Simulation summary

Compound, Symmetry, System, Theory, Remark, Result
amorphous InGaZnO4 of low density (5.24 g/cm³), -, "O atom (neighbours Ga at 1.85 Å (which has 5 O), Zn at 1.85 Å (4 O), In at 2.11 Å (5 O)), defect-free, quenched sample 7, 1 eV broadening, energy scale calibrated to ZnO's measured peak", r2SCAN with half a core hole, such values missed their lab check; a learned potential made the glass, "O K-edge XANES onset energy at σ = 0.25 Mb 532.71 eV; spectral centroid E_c of the oxygen K-edge absorption in the range 528 to 548 eV 538.72 eV; photon energy of the 1st of 2 absorption maxima at the oxygen K edge 536.9 eV; E_peak (O K-edge XAS, 2nd of 2 peaks) 544.2 eV"
diamond-cubic Ge, Fd-3m, "P on Ge's site next to S on Ge's site, at the measured lattice, charge +1", DFT-r2SCAN, -, net atomic charge from Bader analysis for one Ge atom 3.0 Å from the center of the defect 0.26 e; Ge Bader charge averaged over 2 atoms located 3.1 Å from the center of the defect 0.27 e; Ge Bader charge averaged over 3 atoms located 3.2 Å from the center of the defect 0.18 e; Ge Bader charge averaged over 4 atoms located 4.1 Å from the center of the defect 0.00 e; Ge Bader charge averaged over 5 atoms located 4.2 Å from the center of the defect 0.01 e; Ge Bader charge averaged over 3 atoms located 5.0 Å from the center of the defect 0.01 e
transition state of the gas-phase abstraction Mo((CH3)3CN)2Cl2 + H → Mo((CH3)3CN)2Cl + HCl, -, doublet path, ωB97X-D3(BJ), -, absolute frequency of the imaginary mode 94 cm-1; bond length d_Mo–H of the additional bond between the two reacting species 1.83 Å; Mo-H Mayer bond order (extra bond between the reactants) 0.49; q_Hirshfeld (first reactant fragment) -0.03 e; sum of atomic spin populations over the first reactant 0.82
surface-hydroxylated m-HfO2(-111) (2.3 OH_t and 2.3 OH_br per nm²), -, "surface Hf atom (bonded to 6 O and H, and to C of the adsorbate; 1.8 Å below the adsorbate-free surface's top heavy atom) beside intact adsorbed BMe3, coverage 0.76 per nm²", PBEsol ΔSCF on r2SCAN+rVV10 geometries, "its lab check passed, but had no case like this; its calibration, in a metal, may not carry over; less sure for a transition metal in a compound", binding energy E_b of the hafnium 4f7/2 level with respect to the vacuum level of the surface without adsorbates (calibrated to one measured line) 21.14 eV